Simulation summary

intermetallic MgPd$_2$In$_6$ in C2/m by r²SCAN -> ω$_p$ 5.72 eV, root-mean-square Fermi velocity 8.62 ×10⁵ m/s, product of resistivity and mean free path 13.9 ×10⁻¹⁶ Ω m², smallest principal plasma frequency 4.96 eV, ω$_p$,max 6.88 eV, ρλ along the most favorable axis 10.2 ×10⁻¹⁶ Ω m²
BaAcAsTe in R3m by HSE06 -> theoretical smallest direct band-gap energy E$_g$,dir 1.61 eV, theoretical band gap including spin-orbit coupling 1.21 eV, theoretical minimum vertical band gap in the presence of SOC 1.45 eV
Ca2MgSb2 in P21/c by HSE06 -> theoretical bandgap energy 1.34 eV
Mn5Si in C2/m by r²SCAN -> volume per atom 12.5 Å3/atom
zirconium rhodium zinc silicide (ZrRh$_4$Zn$_2$Si) in P4/mmm by r²SCAN -> Zr 4d orbital occupancy per atom 3.0, occupied Zr 4d band centre relative to E$_F$ -3.34 eV, Rh 4d orbital occupancy per atom 8.5, occupied Rh 4d band centre relative to E$_F$ -3.08 eV, Zn 3d orbital occupancy per atom 10, occupied Zn 3d band centre relative to E$_F$ -7.60 eV
KPdPS$_4$ in P4$_2$/mnm by r2SCAN+rVV10 -> G-modulus 7.3 GPa, modulus of elasticity 19.4 GPa, lateral contraction ratio ν 0.34, volumetric mass density 2.65 g cm⁻³, inverse volume compressibility 18.0 GPa, elastic anisotropy (universal index) 5.7
barium carbide (BaC$_8$) in P6/mmm by r²SCAN -> imaginary dielectric function ε$_2$ (interband only) at 3 eV 1.4, imaginary dielectric function ε$_2$ (interband only) at 5 eV 2.0
Nb14RhGa in Cmmm by r²SCAN -> Nb 4d PDOS at E$_F$ (states/eV/Nb atom) 0.79, Rh 4d PDOS at E$_F$ (states/eV/Rh atom) 0.52, Ga 4s PDOS at E$_F$ (states/eV/Ga atom) 0.058, Ga 4p PDOS at E$_F$ (states/eV/Ga atom) 0.37
LaNi2Zn2 in I4/mmm by r²SCAN -> bare intraband plasma frequency ħω_p 5.04 eV, lowest bare plasma energy over all polarisations 4.25 eV, lowest-energy plasmon 12.44 eV, −ε$_1$/ε$_2$ at 633 nm 0.18, total solar absorptance of an opaque surface 35 %, T$_{vis}$ of a 10 nm film 21 %
La3RhGa in C2/m by r²SCAN -> La 5d PDOS at E$_F$ (states/eV/La atom) 0.78, La 4f PDOS at E$_F$ (states/eV/La atom) 0.084, Rh 4d PDOS at E$_F$ (states/eV/Rh atom) 0.22, Ga 4s PDOS at E$_F$ (states/eV/Ga atom) 0.025, Ga 4p PDOS at E$_F$ (states/eV/Ga atom) 0.57
Ag$_2$CuSbTe$_4$ in I$\bar{4}$2m by r2SCAN+rVV10 -> elastic constant C$_{11}$ 59.4 GPa, elastic constant C$_{12}$ 43.5 GPa, elastic constant C$_{13}$ 44.5 GPa, elastic constant C$_{33}$ 60.2 GPa, elastic constant C$_{44}$ 18.1 GPa, elastic constant C$_{66}$ 13.2 GPa
NaFeW$_2$O$_8$ (sodium iron double tungstate) in P2/c by r2SCAN+U shifted to the HSE06 gap -> refractive index n (λ → ∞) 2.14, electronic part of the relative permittivity (ε$_{el}$) 4.59, refractive index n (λ = 589 nm) 2.22, static electronic birefringence 0.077, birefringence at 589 nm 0.093, V-number 21